Calculated properties

Calculations on Ag2HgSnSe4 in Pmn21 with r2SCAN+rVV10 yield an interband imaginary permittivity ε″ at 0.5 eV of 2.8, an interband imaginary permittivity ε″ at 0.75 eV of 2.8, an interband imaginary permittivity ε″ at 1 eV of 2.7, an interband imaginary permittivity ε″ at 1.25 eV of 2.9, an interband imaginary permittivity ε″ at 1.5 eV of 3.2 and an interband imaginary permittivity ε″ at 2 eV of 3.8.

Calculations on La2Mg4PdPt in #38 with DFT (r2SCAN) yield a shear modulus G of 27.1 GPa, an elastic modulus of 70.7 GPa, a transverse contraction ratio of 0.30, a density of 5.95 g/cm^3, a bulk modulus (K) of 59.8 GPa and an A^U of 1.1.

Calculations on Ag5Co2F12 in #12 with r2SCAN+U yield an effective mass of holes in the b direction of 1.6 m0 and a hole effective mass at 23° from the c* axis of 36 m0.

Calculations on ordered Ga0.5Al0.5Se0.5S0.5 in #156 with r2SCAN+rVV10 yield an energy above the convex hull of 67 meV per atom, an atomization energy per atom of 3.97 eV atom⁻¹ and a density of 3.71 g/cm^3.

With DFT (r2SCAN), we obtain for CRu2SiY in #63 an elastic constant C44 of 68.8 GPa, an elastic constant C55 of 110 GPa and an elastic constant C66 of 81.7 GPa.

Calculations on AlF4Li in #14 with hybrid DFT (HSE06) yield a computed band gap of 10.20 eV.

With DFT (r2SCAN), we obtain for CaCuAl in P-62m a mean atomic volume of 19.8 A^3/atom.

Calculations on Ag4PdF5 in I4/m with DFT (r2SCAN) (remark: metallic, and in good metals electrons carry most of the heat) yield a B/G ratio of 3.93, a P-wave velocity VP of 3.50 km/s, a S-wave velocity VS of 1.53 km/s, a mean sound speed of 1.72 km/s, a Debye temperature of 210 K and a κL,min of 0.61 W/(m K).

Calculations on Sb5Ti10Zn in #97 with DFT (r2SCAN) yield a ρλ along the worst axis of 37.9 ×10⁻¹⁶ Ω m².

Calculations on AsCaPSrZn in #36 with DFT (r2SCAN) yield a compression modulus of 52 GPa.

Calculations on CaF6NaV in #102 with hybrid DFT (HSE06) yield a computed smallest direct band-gap energy Eg,dir of 3.71 eV.

With r2SCAN+U shifted to the HSE06 gap, we obtain for Cr2MnNbO8 in #65 a n(0) of 3.34, an electronic contribution to the dielectric constant of 11.1, a real part of the complex refractive index at 589 nm of 2.49, a Δn (long-wavelength limit) of 1.510, a birefringence at 589 nm of 1.155 and a direct absorption onset at α = 1 μm⁻¹ of 0.97 eV.

With DFT (r2SCAN), we obtain for Mn3Ga2Al2 in C2/m a ⟨q_Bader⟩(Mn) of -0.07 e, a ⟨q_Bader⟩(Ga) of -0.48 e and a ⟨q_Bader⟩(Al) of 0.59 e.

With DFT (r2SCAN), we obtain for BaCaIrLa2 in #123 a number of electrons in occupied 5p states per Ba atom of 5.9, a normalized first moment of the occupied Ba 5p projected density of states about EF of -14.47 eV, a number of electrons in occupied 5d states per La atom of 2.4, a normalized first moment of the occupied La 5d projected density of states about EF of -1.59 eV, a number of electrons in occupied 4f states per La atom of 0.2 and a normalized first moment of the occupied La 4f projected density of states about EF of -1.89 eV.

Calculations on Mg2HfIn4 in Cmmm with DFT (r2SCAN) yield an unscreened plasma energy of the conduction electrons of 4.10 eV, a smallest principal value of unscreened ħω_p of 3.54 eV, a lowest plasmon excitation energy of 12.07 eV, a −ε1/ε2 at 633 nm of 0.32, a solar absorptivity of the opaque material of 36 % and a visible light transmittance of a 10 nm film of 21 %.

With r2SCAN+rVV10, we obtain for AuCl4Cs in #15 a number of electrons in occupied 5p states per Cs atom of 6.0, a centre of gravity of the occupied Cs 5p states with respect to the top of the valence band of -5.95 eV, a number of electrons in occupied 5d states per Au atom of 9.0, a centre of gravity of the occupied Au 5d states with respect to the top of the valence band of -3.54 eV, a number of electrons in occupied 3p states per Cl atom of 5.4 and a centre of gravity of the occupied Cl 3p states with respect to the top of the valence band of -1.52 eV.

Calculations on InAl4S7 in Pmn21 with DFT (r2SCAN) yield a shear modulus G of 17.9 GPa, an elastic modulus of 42.6 GPa, a transverse contraction ratio of 0.19, a density of 2.55 g/cm^3, a bulk modulus (K) of 23.1 GPa and an A^U of 0.42.

With r2SCAN+rVV10 shifted to the HSE06 gap, we obtain for Al2Bi3Cs3 in #11 a n(0) of 3.11, an electronic contribution to the dielectric constant of 9.64, a real part of the complex refractive index at 589 nm of 3.80, a Δn (long-wavelength limit) of 0.319, a birefringence at 589 nm of 0.672 and a direct absorption onset at α = 1 μm⁻¹ of 1.10 eV.

Calculations on Cr4MnSe8Zn in #216 with DFT (r2SCAN) yield a magnetic moment per atom of 1.21 μ_B/atom.

Calculations on Ag3F12KLi4 in #204 with DFT (r2SCAN) yield a g(EF) of 0.76 per eV per atom.

Calculations on CaCuSe3Sr in #63 with r2SCAN+rVV10 yield a ΔHf of -1.54 eV atom⁻¹.

With DFT (r2SCAN), we obtain for CuF5Mg in #15 a ΔHf of -2.54 eV atom⁻¹.

Calculations on Ga6Nd in #125 with DFT (r2SCAN) yield an average interband ε₂ between 800 and 2500 nm of 39.

With r2SCAN+rVV10, we obtain for AsTe3Ti3 in #176 a shear modulus G of 36.1 GPa, an elastic modulus of 88.0 GPa, a transverse contraction ratio of 0.22, a density of 5.73 g/cm^3, a bulk modulus (K) of 52.2 GPa and an A^U of 0.44.

Calculations on MnTiV in #74 with DFT (r2SCAN) (remark: metallic, and in good metals electrons carry most of the heat) yield a B/G ratio of 1.54, a P-wave velocity VP of 5.89 km/s, a S-wave velocity VS of 3.48 km/s, a mean sound speed of 3.85 km/s, a Debye temperature of 472 K and a κL,min of 1.2 W/(m K).

With r2SCAN+rVV10, we obtain for Ba2Br8Pa in #12 an electron DOS effective mass of 5.2 m0, a CB effective density of states at 300 K of 3e+20 cm^-3, a spacing of the two lowest conduction bands in the spin channel of the CBM of 0.10 eV, a separation between the spin-up and spin-down conduction band minima of 0.56 eV, a hole DOS mass mdh of 17 m0 and an effective valence band density of states (300 K) of 1.8e+21 cm^-3.

With r2SCAN+U, we obtain for Ra2MnPaO6 in I4/mmm an energy above the convex hull of 0.0 meV per atom, a density of 8.86 g/cm^3 and a formation enthalpy with spin-orbit coupling of -3.197 eV atom⁻¹.

Calculations on CCrMgSc2 in #123 with DFT (r2SCAN) yield an on-site magnetic moment m_Sc of -0.09 μ_B, an on-site magnetic moment m_Mg of -0.13 μ_B, an on-site magnetic moment m_Cr of 2.23 μ_B and an on-site magnetic moment m_C of -0.21 μ_B.

Calculations on MoNb in #65 with DFT (r2SCAN) yield a compression modulus of 224 GPa.

Calculations on BaCu4As2 in R-3m with DFT (r2SCAN) yield a ⟨q_Bader⟩(Ba) of 1.23 e, a ⟨q_Bader⟩(Cu) of 0.13 e and a ⟨q_Bader⟩(As) of -0.87 e.

Calculations on Cu3Sn in #221 with DFT (r2SCAN) yield an unscreened plasma energy of the conduction electrons of 8.34 eV, a lowest plasmon excitation energy of 15.53 eV, a −ε1/ε2 at 633 nm of 2.0, a solar absorptivity of the opaque material of 23 %, a visible light transmittance of a 10 nm film of 36 % and an average interband ε₂ between 800 and 2500 nm of 25.

Calculations on HfPdAl2 in Cmcm with DFT (r2SCAN) yield a ρλ along the worst axis of 20.3 ×10⁻¹⁶ Ω m².